Computed values

| Compound | Method | Lattice thermal conductivity enhancement on complete isotopic purification at room temperature (PBEsol) [%] |
|---|---|---|
| chalcopyrite As₂MgSi | GGA-PBEsol | 1.0 |